First-principles data

r2SCAN meta-GGA gives a pair made of Li in an interstitial position and As-site C in ZB gallium monoarsenide (charge 0) (remark: such values missed their lab check, which had only other elements; one k-point can split like atoms by about 0.3 eV) an initial-state Ga 2p core-level binding-energy shift relative to the perfect crystal, averaged over 3 atoms 2.1 Å from the defect center of 0.07 eV, an initial-state Ga 2p core-level binding energy shift relative to the pristine crystal for an atom 3.2 Å from the defect center of 0.09 eV, an initial-state Ga 2p core-level binding-energy shift relative to the perfect crystal, averaged over 3 atoms 3.7 Å from the defect center of 0.06 eV, an initial-state Ga 2p core-level binding-energy shift relative to the perfect crystal, averaged over 5 atoms 5.4 Å from the defect center of -0.11 eV and an initial-state Ga 2p core-level binding-energy shift relative to the perfect crystal, averaged over 3 atoms 5.5 Å from the defect center of 0.15 eV.

r2SCAN meta-GGA predicts that O on Sb's site in zinc-blende GaSb (F-43m) (charge +1) (remark: such values missed their lab check, which had only other elements; one k-point can split like atoms by about 0.3 eV) has an initial-state Ga 2p core-level binding-energy shift relative to the perfect crystal, averaged over 3 atoms 2.0 Å from the defect center of 0.79 eV, an initial-state Sb 3d core-level binding-energy shift relative to the perfect crystal, averaged over 3 atoms 3.8 Å from the defect center of 0.14 eV, an initial-state Ga 2p core-level binding energy shift relative to the pristine crystal for an atom 3.9 Å from the defect center of 0.77 eV, an initial-state Sb 3d core-level binding-energy shift relative to the perfect crystal, averaged over 6 atoms 4.2 Å from the defect center of 0.20 eV, an initial-state Ga 2p core-level binding-energy shift relative to the perfect crystal, averaged over 2 atoms 4.6 Å from the defect center of 0.05 eV and an initial-state Sb 3d core-level binding-energy shift relative to the perfect crystal, averaged over 3 atoms 5.0 Å from the defect center of 0.27 eV.

r2SCAN meta-GGA gives a pair made of Ga-site Li and Ga-site Al in hexagonal gallium mononitride (charge -2) (remark: such values missed their lab check, which had only other elements) an initial-state Ga 2p core-level binding-energy shift relative to the perfect crystal, averaged over 4 atoms 2.7 Å from the defect center of -0.94 eV, an initial-state Ga 2p core-level binding-energy shift relative to the perfect crystal, averaged over 2 atoms 3.5 Å from the defect center of -0.94 eV and an initial-state Ga 2p core-level binding energy shift relative to the pristine crystal for an atom 4.2 Å from the defect center of -0.92 eV.